Relaxed structures from a DFT study of aniline adsorbed on bare tetragonal SrTiO3(001), SrO-ended

They can include metastable forms and reference structures, such as a clean host or a free molecule. Learned potentials proposed many of the starting structures, and made any amorphous part.

A slab (C6H7NO56Sr24Ti16), relaxed in r2SCAN+rVV10 with the first 40 atoms held:
110
Lattice="11.0046 0 0 0 11.0046 0 0 0 29" pbc="T T F"
O 5.495 0.001 5
O 10.998 0.001 5
O 2.754 2.752 5
O 8.257 2.752 5
O 5.495 5.503 5
O 10.998 5.503 5
O 2.754 8.255 5
O 8.257 8.255 5
Sr 2.751 0.003 5.193
Sr 8.253 0.003 5.193
Sr 5.499 2.754 5.193
Sr 11.001 2.754 5.193
Sr 2.751 5.505 5.193
Sr 8.253 5.505 5.193
Sr 5.499 8.256 5.193
Sr 11.001 8.256 5.193
Ti 5.501 0.002 6.918
Ti 11.003 0.002 6.918
Ti 2.749 2.753 6.918
Ti 8.252 2.753 6.918
Ti 5.501 5.505 6.918
Ti 11.003 5.505 6.918
Ti 2.749 8.256 6.918
Ti 8.252 8.256 6.918
O 4.061 1.313 6.957
O 9.564 1.313 6.957
O 1.31 1.441 6.95
O 6.812 1.441 6.95
O 4.188 4.064 6.958
O 9.69 4.064 6.958
O 1.437 4.192 6.951
O 6.939 4.192 6.951
O 4.061 6.816 6.957
O 9.564 6.816 6.957
O 1.31 6.943 6.95
O 6.812 6.943 6.95
O 4.188 9.567 6.958
O 9.69 9.567 6.958
O 1.437 9.694 6.951
O 6.939 9.694 6.951
Sr 2.746 -0.001 8.915
O 5.519 0.001 8.912
Sr 8.25 0.011 8.921
O 2.745 2.769 8.913
Sr 5.502 2.75 8.93
O 8.215 2.782 8.941
Sr 10.997 2.753 8.921
O -0.001 5.492 8.916
Sr 2.754 5.501 8.921
O 5.531 5.471 8.941
Sr 8.26 5.504 8.924
Sr 0.002 8.259 8.913
O 2.734 8.26 8.902
Sr 5.502 8.255 8.917
O 8.239 8.253 8.913
O 0.004 11 8.903
O 4.165 1.417 10.847
O 9.682 1.431 10.842
O 4.178 6.939 10.827
Ti 10.999 0.005 10.899
O 1.421 1.321 10.858
O 6.922 1.329 10.903
Ti 2.74 2.747 10.908
Ti 8.246 2.757 10.95
O 1.315 4.071 10.888
O 4.076 4.179 10.906
O 9.564 4.19 10.9
Ti 0.01 5.504 10.909
Ti 5.505 5.502 10.928
O 1.436 6.817 10.867
O 6.941 6.818 10.893
O 9.693 6.943 10.859
Ti 2.754 8.249 10.899
Ti 8.253 8.263 10.904
O 1.316 9.573 10.867
O 6.821 9.574 10.882
O 4.069 9.68 10.855
O 9.568 9.691 10.858
Ti 5.496 10.996 10.905
O 6.817 4.077 11.039
Sr 0.012 8.268 12.632
Sr 5.48 8.259 12.644
Sr 2.735 10.992 12.639
Sr 8.266 11 12.645
Sr 5.397 2.643 12.681
Sr 11.004 2.729 12.652
Sr 2.753 5.513 12.659
Sr 8.356 5.603 12.661
O 10.999 -0.001 12.817
O 2.743 2.708 12.815
O 10.997 5.537 12.828
O 2.752 8.253 12.816
O 8.286 8.255 12.824
O 5.463 10.999 12.817
O 8.365 2.646 12.873
O 5.384 5.662 12.864
H 6.261 4.884 13.999
H 7.466 3.588 14.149
N 6.809 4.231 14.642
C 5.944 3.568 15.498
H 7.101 1.759 15.582
H 4.575 5.215 15.628
C 6.185 2.245 15.905
C 4.758 4.189 15.93
C 5.274 1.576 16.711
C 3.857 3.509 16.734
H 5.484 0.555 17.012
C 4.103 2.197 17.13
H 2.951 4.01 17.058
H 3.399 1.67 17.761

A slab (C6H7NO56Sr24Ti16), relaxed in r2SCAN+rVV10 with the first 40 atoms held:
110
Lattice="11.0046 0 0 0 11.0046 0 0 0 29" pbc="T T F"
O 5.495 0.001 5
O 10.998 0.001 5
O 2.754 2.752 5
O 8.257 2.752 5
O 5.495 5.503 5
O 10.998 5.503 5
O 2.754 8.255 5
O 8.257 8.255 5
Sr 2.751 0.003 5.193
Sr 8.253 0.003 5.193
Sr 5.499 2.754 5.193
Sr 11.001 2.754 5.193
Sr 2.751 5.505 5.193
Sr 8.253 5.505 5.193
Sr 5.499 8.256 5.193
Sr 11.001 8.256 5.193
Ti 5.501 0.002 6.918
Ti 11.003 0.002 6.918
Ti 2.749 2.753 6.918
Ti 8.252 2.753 6.918
Ti 5.501 5.505 6.918
Ti 11.003 5.505 6.918
Ti 2.749 8.256 6.918
Ti 8.252 8.256 6.918
O 4.061 1.313 6.957
O 9.564 1.313 6.957
O 1.31 1.441 6.95
O 6.812 1.441 6.95
O 4.188 4.064 6.958
O 9.69 4.064 6.958
O 1.437 4.192 6.951
O 6.939 4.192 6.951
O 4.061 6.816 6.957
O 9.564 6.816 6.957
O 1.31 6.943 6.95
O 6.812 6.943 6.95
O 4.188 9.567 6.958
O 9.69 9.567 6.958
O 1.437 9.694 6.951
O 6.939 9.694 6.951
Sr 2.756 0.003 8.926
Sr 8.254 -0.001 8.918
O 2.729 2.746 8.915
Sr 0 2.754 8.919
Sr 5.504 2.757 8.915
O 8.24 2.76 8.903
O 0.015 5.504 8.915
Sr 2.747 5.514 8.922
O 5.51 5.503 8.905
Sr 8.249 5.5 8.914
Sr 0.002 8.25 8.928
O 2.715 8.281 8.94
Sr 5.495 8.254 8.918
O 8.244 8.26 8.911
O 0.031 10.981 8.94
O 5.502 10.995 8.913
O 9.689 1.444 10.832
O 4.187 6.942 10.847
Ti 5.512 0.002 10.905
O 1.437 1.309 10.918
O 6.944 1.311 10.86
O 4.196 1.447 10.86
Ti 8.257 2.745 10.902
Ti 2.753 2.761 10.909
O 1.308 4.065 10.889
O 6.812 4.065 10.871
O 4.058 4.198 10.85
O 9.566 4.185 10.862
Ti 5.496 5.504 10.901
Ti 11.001 5.491 10.911
O 1.427 6.825 10.905
O 6.931 6.818 10.868
O 9.676 6.927 10.851
Ti 8.245 8.25 10.903
Ti 2.747 8.259 10.95
O 6.813 9.565 10.88
O 4.058 9.697 10.897
O 9.569 9.682 10.877
Ti 0 11.001 10.923
O 1.306 9.572 11.024
Sr 8.245 0.007 12.647
Sr 5.509 2.762 12.647
Sr 8.238 5.486 12.632
Sr 5.503 8.236 12.643
Sr 2.861 0.099 12.673
Sr 10.99 2.74 12.658
Sr 2.768 5.497 12.656
Sr 10.914 8.158 12.663
O 5.511 0.026 12.819
O 2.796 2.77 12.815
O 8.255 2.751 12.818
O 5.494 5.5 12.819
O 10.964 5.511 12.829
O 8.261 8.226 12.822
O 10.842 0.1 12.862
O 2.85 8.161 12.873
H 0.611 10.262 14.01
H 1.92 9.085 14.21
N 1.274 9.752 14.676
C 1.922 10.672 15.484
H 0.218 0.967 15.605
H 3.785 9.603 15.567
C 1.259 0.844 15.885
C 3.264 10.507 15.866
C 3.913 0.478 16.613
C 1.919 1.808 16.629
H 4.949 0.326 16.892
H 1.386 2.703 16.93
C 3.251 1.638 16.997
H 3.761 2.393 17.582

A slab (C6H7NO56Sr24Ti16), relaxed in r2SCAN+rVV10 with the first 40 atoms held:
110
Lattice="11.0046 0 0 0 11.0046 0 0 0 29" pbc="T T F"
O 5.495 0.001 5
O 10.998 0.001 5
O 2.754 2.752 5
O 8.257 2.752 5
O 5.495 5.503 5
O 10.998 5.503 5
O 2.754 8.255 5
O 8.257 8.255 5
Sr 2.751 0.003 5.193
Sr 8.253 0.003 5.193
Sr 5.499 2.754 5.193
Sr 11.001 2.754 5.193
Sr 2.751 5.505 5.193
Sr 8.253 5.505 5.193
Sr 5.499 8.256 5.193
Sr 11.001 8.256 5.193
Ti 5.501 0.002 6.918
Ti 11.003 0.002 6.918
Ti 2.749 2.753 6.918
Ti 8.252 2.753 6.918
Ti 5.501 5.505 6.918
Ti 11.003 5.505 6.918
Ti 2.749 8.256 6.918
Ti 8.252 8.256 6.918
O 4.061 1.313 6.957
O 9.564 1.313 6.957
O 1.31 1.441 6.95
O 6.812 1.441 6.95
O 4.188 4.064 6.958
O 9.69 4.064 6.958
O 1.437 4.192 6.951
O 6.939 4.192 6.951
O 4.061 6.816 6.957
O 9.564 6.816 6.957
O 1.31 6.943 6.95
O 6.812 6.943 6.95
O 4.188 9.567 6.958
O 9.69 9.567 6.958
O 1.437 9.694 6.951
O 6.939 9.694 6.951
O 0.033 0.03 8.941
O 5.504 0.018 8.912
Sr 8.258 0.002 8.921
O 2.719 2.72 8.941
Sr 5.497 2.75 8.921
O 8.25 2.74 8.916
Sr 10.995 2.753 8.924
O 0.01 5.503 8.913
Sr 2.748 5.504 8.917
O 5.514 5.509 8.903
Sr 8.248 5.507 8.913
O 8.246 8.248 8.903
Sr 0 8.264 8.921
O 2.731 8.253 8.912
Sr 5.504 8.252 8.915
Sr 2.748 11.003 8.93
O 4.074 4.184 10.83
O 4.087 9.667 10.846
O 9.575 9.681 10.844
Ti 0.004 0.006 10.95
O 6.932 1.322 10.889
O 4.171 1.425 10.908
O 9.687 1.435 10.899
Ti 2.745 2.751 10.928
Ti 8.24 2.753 10.91
O 1.311 4.069 10.891
O 6.816 4.068 10.867
O 9.565 4.188 10.86
Ti 5.496 5.498 10.9
Ti 11.001 5.511 10.904
O 1.426 6.825 10.882
O 6.931 6.824 10.868
O 4.178 6.926 10.856
O 9.684 6.937 10.86
Ti 2.754 8.245 10.905
Ti 8.255 8.258 10.9
O 1.33 9.585 10.903
O 6.832 9.577 10.857
Ti 5.511 11.001 10.908
O 1.43 1.328 11.034
Sr 2.769 5.507 12.643
Sr 8.239 5.516 12.632
Sr 5.515 8.242 12.64
Sr 10.989 8.25 12.644
Sr 5.496 2.762 12.658
Sr 10.904 2.847 12.659
Sr 2.851 10.899 12.677
Sr 8.252 10.984 12.652
O 8.257 2.784 12.829
O 5.498 5.501 12.817
O 10.97 5.502 12.824
O 2.785 8.247 12.817
O 8.254 8.253 12.817
O 5.508 10.96 12.814
O 2.858 2.908 12.864
O 10.893 10.905 12.873
H 1.989 2.132 14.018
H 0.791 0.836 14.177
N 1.455 1.473 14.665
C 2.343 0.799 15.489
H 3.708 2.449 15.612
H 1.196 9.988 15.573
C 3.539 1.416 15.898
C 2.12 10.472 15.876
C 3.061 9.788 16.635
C 4.469 0.723 16.655
H 2.866 8.76 16.918
H 5.383 1.22 16.96
C 4.244 10.405 17.027
H 4.974 9.868 17.619

A slab (C6H7NO56Sr24Ti16), relaxed in r2SCAN+rVV10 with the first 40 atoms held:
110
Lattice="11.0046 0 0 0 11.0046 0 0 0 29" pbc="T T F"
O 5.495 0.001 5
O 10.998 0.001 5
O 2.754 2.752 5
O 8.257 2.752 5
O 5.495 5.503 5
O 10.998 5.503 5
O 2.754 8.255 5
O 8.257 8.255 5
Sr 2.751 0.003 5.193
Sr 8.253 0.003 5.193
Sr 5.499 2.754 5.193
Sr 11.001 2.754 5.193
Sr 2.751 5.505 5.193
Sr 8.253 5.505 5.193
Sr 5.499 8.256 5.193
Sr 11.001 8.256 5.193
Ti 5.501 0.002 6.918
Ti 11.003 0.002 6.918
Ti 2.749 2.753 6.918
Ti 8.252 2.753 6.918
Ti 5.501 5.505 6.918
Ti 11.003 5.505 6.918
Ti 2.749 8.256 6.918
Ti 8.252 8.256 6.918
O 4.061 1.313 6.957
O 9.564 1.313 6.957
O 1.31 1.441 6.95
O 6.812 1.441 6.95
O 4.188 4.064 6.958
O 9.69 4.064 6.958
O 1.437 4.192 6.951
O 6.939 4.192 6.951
O 4.061 6.816 6.957
O 9.564 6.816 6.957
O 1.31 6.943 6.95
O 6.812 6.943 6.95
O 4.188 9.567 6.958
O 9.69 9.567 6.958
O 1.437 9.694 6.951
O 6.939 9.694 6.951
O 0.008 0 8.913
Sr 2.751 0.002 8.917
Sr 8.248 0.003 8.918
O 2.739 2.744 8.912
O 8.243 2.749 8.913
Sr 0.001 2.753 8.916
Sr 5.499 2.751 8.921
O 0.002 5.509 8.915
Sr 2.746 5.504 8.917
O 5.521 5.513 8.911
Sr 8.249 5.501 8.919
Sr 0 8.253 8.92
O 2.738 8.259 8.915
Sr 5.495 8.258 8.923
O 8.238 8.253 8.934
O 5.512 10.999 8.921
O 4.075 4.168 10.845
Ti 5.498 0.003 10.929
Ti 11.003 0 10.909
O 1.42 1.331 10.882
O 6.922 1.33 10.882
O 4.172 1.423 10.877
O 9.672 1.418 10.864
Ti 8.249 2.747 10.906
Ti 2.752 2.752 10.91
O 1.329 4.084 10.877
O 6.834 4.083 10.882
O 9.586 4.166 10.865
Ti 5.49 5.502 10.914
Ti 11.001 5.501 10.917
O 1.411 6.836 10.884
O 6.919 6.845 10.925
O 4.158 6.921 10.857
O 9.665 6.921 10.882
Ti 2.743 8.252 10.912
Ti 8.249 8.255 10.916
O 1.327 9.585 10.884
O 6.836 9.584 10.915
O 4.076 9.679 10.878
O 9.584 9.676 10.865
Sr 2.747 0.005 12.636
Sr 8.267 0.014 12.628
Sr 11.001 2.749 12.63
Sr 2.754 5.494 12.64
Sr 8.246 5.467 12.624
Sr 10.995 8.255 12.639
Sr 5.497 2.769 12.663
Sr 5.452 8.246 12.655
O 5.487 0.018 12.844
O 10.995 0.008 12.831
O 8.272 2.741 12.828
O 2.757 2.761 12.83
O 5.444 5.473 12.802
O 10.994 5.491 12.834
O 2.756 8.251 12.833
O 8.336 8.29 12.882
H 7.53 8.29 14.547
N 6.703 8.084 15.14
H 8.671 6.311 15.235
C 7.705 5.908 15.532
C 6.614 6.782 15.629
H 8.406 3.888 15.711
H 6.369 8.822 15.74
C 7.562 4.557 15.832
C 5.409 6.289 16.142
H 4.56 6.959 16.235
C 6.345 4.065 16.29
H 6.235 3.016 16.537
C 5.282 4.949 16.472
H 4.337 4.583 16.857
